{"formula": "Nb₃V₂Mn₇(112̄0) surface", "sg": "R3m", "xc": "r2SCAN", "E_surf [J/m²]": 2.22}
{"formula": "Mg2Mo3O8", "sg": "P63mc", "xc": "r2SCAN+U", "ΔE_f [eV per atom]": -2.29}
{"formula": "Cu2Zn3O4", "sg": "Cc", "xc": "r2SCAN", "net magnetization [Bohr magnetons per atom]": 0.00}
{"formula": "Ca₃AlAs₃", "sg": "Cmce", "xc": "r2SCAN", "theoretical density [g/cc]": 3.49, "energy above the convex hull of competing phases [meV per atom]": 24, "E_coh [eV per atom]": 3.88}
{"formula": "InSnSiN3", "sg": "P3m1", "xc": "r2SCAN+rVV10", "ΔE_f [eV per atom]": -0.31}
{"formula": "Ag5BiSeS3", "sg": "P4/mbm", "xc": "r2SCAN+rVV10", "ΔE_f [eV per atom]": -0.13}
{"formula": "MoBr₄Cl", "sg": "P1̄", "xc": "r2SCAN+U+rVV10", "computed band gap E_g [eV]": 0.33}
{"formula": "TaRhCu", "sg": "Pnma", "xc": "r2SCAN", "incompressibility [GPa]": 227}
{"formula": "Co₃Ni₄Cu(103) surface", "sg": "P4/mmm", "xc": "r2SCAN", "work function Φ [eV]": 4.82}
{"formula": "Sr₃Sn₃N₄", "sg": "C2", "case": "NSP calculation", "xc": "r2SCAN", "ΔE_f [eV per atom]": -0.48}
{"formula": "Fe3CoAl4", "sg": "P4/mmm", "xc": "r2SCAN", "ΔE_f [eV per atom]": -0.27}
{"formula": "SrFeAsO", "sg": "P4/nmm", "xc": "r2SCAN", "mean atomic volume [Å³/atom]": 20.2}